Computed values

formula; case; method; remark; relative enthalpy ΔH at 298 K (isolated reactants taken as zero) [kJ/mol]
product complex for the gas-phase silylation reaction InCl3 + SiH4 → In(SiH3)Cl2 + HCl; singlet; PW6B95-D3(BJ)//ωB97X-D3(BJ); not checked against measurements; 25.7
intermediate (INT) between the reactants VOCl3 + BH3 and the addition product VH(BH2O)Cl3 in the gas phase; singlet, with both the old and the new bonds; ωB97M-V//ωB97X-D3(BJ); not checked against measurements; -22.3
reactant complex of the gas-phase reaction Al(CH3)3 + cyclo[NHSiH2NHSiH2] → Al(cyclo[NSiH2NHSiH2])(CH3)2 + CH4; "singlet; second reactant: a molecular model of a silazane ring of two Si; surface modeled: silicon nitride"; PW6B95-D3(BJ)//ωB97X-D3(BJ); "not checked against measurements; a structure keeps a stray imaginary mode"; -85.6
pre-reactive complex in the gas-phase reaction of MoCl5 with (CH3)3CNH2 forming Mo((CH3)3CNH)Cl4 and HCl; doublet; ωB97M-V//ωB97X-D3(BJ); not checked against measurements; -114.1
an intermediate of the gas-phase reaction Al(CH3CH(CH3)O)(CH3)2 + Si(NH2)4 → Al(CH3)2(NH2) + Si(NH2)3(OCH(CH3)2); "singlet, with both the old and the new bonds; second reactant: a molecular model of an amino group; surface modeled: silicon nitride"; PW6B95-D3(BJ)//ωB97X-D3(BJ); not checked against measurements; -89.5
reactant complex of the gas-phase insertion SiH(N(CH3)2)3 + SiH2 → CH3N(CH3)Si(N(CH3)2)(SiH3)N(CH3)CH3; singlet; ωB97M-V//ωB97X-D3(BJ); not checked against measurements; -115.9
intermediate minimum on the potential energy surface for the gas-phase ligand exchange MoO2Br2 + AlI3 → MoO2BrI + AlBrI2; singlet, with both the old and the new bonds; PBE0-D3(BJ)//ωB97X-D3(BJ); not checked against measurements; -47.4
an intermediate of the gas-phase silylation Rh(CH2CHCHCH2)Cp + SiH4 → Rh(CH2CHCHCH2)(SiH3) + CpH; singlet, whose only reacting bonds are the old Rh-C and the new Rh-Si, off the path; r2SCAN-D4//ωB97X-D3(BJ); not checked against measurements; -34.6
Mo(CH3)F4···Al(CH3)2F product complex formed by gas-phase ligand exchange between MoF5 and Al(CH3)3; doublet; PW6B95-D3(BJ)//ωB97X-D3(BJ) (ωB97X-V for some structures); not checked against measurements; -237.4
the product complex of the gas-phase reaction Hf(CH3)2Cp2 + Si(OH)2(OSiH3)2 → Hf(OSi(OH)(OSiH3)2)(CH3)2Cp + CpH; "singlet; second reactant: a molecular model of a geminal silanol; surface modeled: silica"; r2SCAN-D4//ωB97X-D3(BJ); not checked against measurements; -48.1
pre-reactive complex for gas-phase ligand exchange between MoOCl3 and SiH(CH3)3 to form MoH(O)Cl2 and SiCl(CH3)3; doublet; ωB97M-V//ωB97X-D3(BJ); not checked against measurements; -52.9
the product complex of the gas-phase ligand exchange Rh(C2H4)2Cp + AlH3 → RhH(C2H4)2 + AlH2Cp; singlet; r2SCAN-D4//ωB97X-D3(BJ); not checked against measurements; -85.3
pre-abstraction complex for MoF5 + CH3 → MoF4 + CH3F (gas phase); triplet; PW6B95-D3(BJ)//ωB97X-D3(BJ); not checked against measurements; -31.4
the product complex of the gas-phase ligand exchange RhCl(PF3)2 + AlI3 → RhI(PF3)2 + AlClI2; singlet; ωB97M-V//ωB97X-D3(BJ); not checked against measurements; -220.6
reactant complex of the gas-phase reaction Mo(CO)5 + cyclo[NHSiH2NHSiH2] → MoH(cyclo[NSiH2NHSiH2])(CO)5; "singlet; second reactant: a molecular model of a silazane ring of two Si; surface modeled: silicon nitride"; r2SCAN-D4//ωB97X-D3(BJ); "not checked against measurements; a structure keeps a stray imaginary mode"; -105.5
pre-reactive complex for gas-phase ligand exchange between ZnCl2 and Al(C2H5)3 to form Zn(C2H5)Cl and Al(C2H5)2Cl; singlet; r2SCAN-D4//ωB97X-D3(BJ); not checked against measurements; -71.5